1. BaLi4Sb2 (No. 166): r²SCAN+rVV10 electron effective mass 0.40 m_e